{"compound": "electron-attachment-induced PH3 loss from gas-phase BH2(PH3) giving BH2⁻", "method": "B2GP-PLYP-D3(BJ)//ωB97X-D3(BJ)", "remark": "not checked against measurements; a ground state's spin is unsure", "thermochemical onset at 0 K [eV]": 1.33}
{"compound": "the gas-phase dissociation NiF(dmamp)⁺ → NiF⁺ + dmamp", "system": "dmamp: 1-dimethylamino-2-methyl-2-propoxo", "method": "ωB97M-V//ωB97X-D3(BJ)", "remark": "not checked against measurements", "0 K dissociation energy [eV]": 5.39}
{"compound": "amorphous HfO2 on monolayer MoS2", "system": "O atom (bonded to 3 Hf at 2.05 to 2.29 Å; 6.2 Å into the amorphous HfO2 from the interface) in a stack", "method": "HSE06 on HSE06+D3(BJ) geometries", "remark": "one small model of the interface", "O IAO charge (ground state) [e]": -0.80}
{"compound": "gaseous GaMe(SMe)", "system": "name: (methanethiolato)(methyl)gallium", "method": "ωB97X-D3(BJ)", "ZPE [eV]": 2.033}
{"compound": "H-covered Si(001)-2×1", "system": "reaction H* + H* → H2(g) (recombinative desorption) at facing atoms of two dimer rows (Ge-H and Ge-H), 2.36 nm² cell", "method": "HSE06-D3(BJ)//r2SCAN+rVV10", "remark": "r2SCAN+rVV10 missed its lab check on barriers; the path was followed in a higher electronic state", "activation barrier [eV]": 2.12, "reverse reaction barrier relative to the adsorbed product state [eV]": 0.37}
{"compound": "the gas-phase dissociation InBr3(NCMe) → InBr2(NCMe) + Br", "system": "NCMe: acetonitrile", "method": "r2SCAN-D4//ωB97X-D3(BJ)", "remark": "not checked against measurements", "bond dissociation energy at 0 K [eV]": 3.38}
{"compound": "hafnon (hafnium orthosilicate)", "system": "vacancy-assisted diffusion of substitutional Cl on O sites, path: the lowest for long-range travel, charge +3", "method": "r²SCAN", "remark": "a rival form or path lies close; not checked against measurements", "diffusion barrier at -1.5% volume change under isotropic (hydrostatic) strain [eV]": 3.321, "diffusion barrier at +1.5% volume change under isotropic (hydrostatic) strain [eV]": 3.191, "diffusion barrier at -2% equibiaxial strain in the (001) plane [eV]": 3.255, "diffusion barrier at +2% equibiaxial strain in the (001) plane [eV]": 3.184, "migration energy at -1% strain under uniaxial stress along [100], most favorable orientation [eV]": 3.137, "migration energy at +1% strain under uniaxial stress along [100], most favorable orientation [eV]": 3.120}
{"compound": "bare tungsten(110)", "system": "reaction HfCp2Me2 → Hf(C5H5)2Me* + Me* (HfCp2Me2 = bis(cyclopentadienyl)dimethylhafnium) at a full inhibitor layer of (dimethylamino)trimethylsilane (bound by SiMe3(NMe2) → SiC5H14N* + ½ H2; 2.0 per nm²), 1.48 nm² cell, gas at 10 Pa", "method": "transition-state theory on r2SCAN+rVV10", "remark": "not checked against measurements; a product has no bond to the surface, and might desorb; the inhibitors move aside, over an unknown barrier; the product can fall back, so it assumes a further step that takes 1 s; with estimated vibrations", "log10(net TOF / s⁻¹) at 150 °C, without competing reactions": -18.0, "log10(net TOF / s⁻¹) at 250 °C, without competing reactions": -15.3, "log10(net TOF / s⁻¹) at 350 °C, without competing reactions": -14.7}
{"compound": "low-density amorphous structure of InGaZnO4 at 5.24 grams per cubic centimetre", "system": "O atom (bonded to 1 In, 1 Ga and 1 Zn; 3.01 Å from the defect) at interstitial H (charge -1; as H on metal; nearest metals Zn at 1.7 Å, Zn at 1.8 Å, Zn at 3.5 Å, Ga at 3.6 Å and In at 3.7 Å)", "method": "HSE06 on r2SCAN geometries", "remark": "such values missed their lab check; a learned potential made the glass; usually not the lowest form at this charge; includes a lasting rearrangement of the glass", "¹⁷O quadrupolar coupling constant C_Q [MHz]": 5.59}
{"compound": "2H-aluminum nitride", "system": "substitutional Ta on the Al site, charge +2, no free-carrier scattering, 1e20 defects/cm³, averaged over directions", "method": "HSE06 (partly with r2SCAN force constants) + T-matrix and Boltzmann transport", "remark": "the same calculation in r2SCAN missed its lab check on dopants that give free carriers; the defect's scattering is probably a little low", "drop in κ_lat at T = 300 K [%]": 70, "increase in inverse thermal conductivity at 300 K [m K/kW]": 6.8}
{"compound": "hydrogen interstitial (H_i) in amorphous Ga-Zn oxide with Ga:Zn = 1:5", "system": "mean over samples", "method": "r²SCAN", "remark": "a learned potential made the glass; the activation energy is too high, to judge by measurements", "effective long-range hopping barrier with the deepest site as energy zero, charge +1 [eV]": 1.22}
{"compound": "ferroelectric orthorhombic hafnia", "system": "interstitial H atom next to an interstitial H atom, charge +1, spin 1/2, about C1 symmetry, nucleus: Hf with 7 O at 2.05 to 2.22 Å, 4.63 Å from the atom with the most spin", "method": "DD-PBE0 on HSE06 geometries", "remark": "hardly checked against measurements for such a metal; this charge is never the stable one; the electron may be partly the host's own; the orbital term is left out, and may be large; the isotropic part lacks core polarization", "isotropic hyperfine coupling constant of ¹⁷⁷Hf [MHz]": 35.5, "b(¹⁷⁷Hf) in A∥ = a + 2b [MHz]": 0.96}